Simulation summary

## sulvanite-type copper vanadium telluride, native vanadium interstitial, in the growth that favours it most
r2SCAN+rVV10 with HSE06 band edges results
remark: further charges may be stable
formation energy with Fermi level in mid gap: 1.39 eV

## hexagonal lanthanum oxide, migration of the Mg_La–V_La pair, q = -4
DFT-r2SCAN results
remark: The guest and the vacancy have formal charges of one sign, so they may repel, and be kept together only by the definition
migration barrier (within the (0 0 1) plane): 1.43 eV
top of the highest hop in which the guest moves: 1.05 eV
upper bound on the migration barrier (in all three dimensions): 1.57 eV

## zircon-type hafnium silicate, aluminum dopant on a silicon site adjacent to a titanium dopant on a hafnium site (Al_Si–Ti_Hf)
PBE0 results
transition level above valence band (+2/+1): 0.48 eV
transition level above valence band (+1/0): 0.68 eV
transition level above valence band (0/-1): 1.09 eV
transition level above valence band (-1/-2): 4.72 eV
transition level above valence band (-2/-3): 7.17 eV

## GdₓY₁₋ₓNbO₄ (x = 0.375) (C2/c), configurationally random alloy
DFT-r2SCAN results
volume: 12.5 Å³ per atom

## Zn₃BeTe₄ (I4̄2m), (110) face, top layer Te, then 2 Zn, from the bulk band edges
r2SCAN+rVV10 results
electron affinity: 3.07 eV

## ScTiCu₄Ga₂ (P4/mmm), (001) face, top layer 2 Cu, then TiGa
DFT-r2SCAN results
work function: 4.61 eV

## rutile titanium dioxide, interstitial carbon diffusion, q = +4
CCSD(T) embedded in RPA+ results
remark: this method missed its lab check
migration barrier (along [0 0 1]): 0.89 eV

## AgCd₂InSe₄ (I4̄2m), silver on the cadmium site (Ag_Cd)
r2SCAN+rVV10 with HSE06 band edges results
unpaired electrons (charge 0): 1
unpaired electrons (charge -1): 0.00

## SrB₂S₄ (P2₁/c), fluorine dopant on a sulfur site (F_S), site 4e at 0.27 0.01 0.86, in the growth that favours it most
r2SCAN with HSE06 band edges results
formation energy with Fermi level in mid gap: 1.45 eV

## VₓMg₁₋ₓB₂ (x = 0.25) (P6/mmm), configurationally random alloy
DFT-r2SCAN results
volume: 9.0 Å³ per atom

## La2Si2O7 (C2/m), (31-1) surface, ending in Si over LaO
DFT-r2SCAN results
filled surface states above valence top: 0.63 eV
tensile surface stress averaged over directions: 2.0 N/m

## Ca₄GeSi (R3̄m), (0001) face, top layer Ca, then Si, from the bulk band edges
DFT-HSE06 results
electron affinity: 2.11 eV

## triclinic ruthenium tetraphosphide, vacancy on the phosphorus sublattice (V_P), site 2i at 0.27 0.43 0.45
DD-RSH-CAM results
remark: further charges may be stable
transition level above valence band (-2/-3): 1.63 eV
transition level below conduction band (-2/-3): 0.14 eV

## BaY₄Si₅O₁₇ (P2₁/m), vacancy on the barium sublattice (V_Ba)
r2SCAN with HSE06 band edges results
emission width at 300 K (electron capture at charge -1): 0.79 eV

## CuVO₄ (Imma), (001) face, top layer 2 O, then V, from the bulk band edges
r2SCAN+rVV10 results
electron affinity: 7.39 eV

## PrAgSn (P6₃mc), neutral vacancy on the silver sublattice (V_Ag), Ag-rich
DFT-r2SCAN results
unrelaxed formation energy: 1.13 eV
change of net moment without 4f moments: 0.0 μB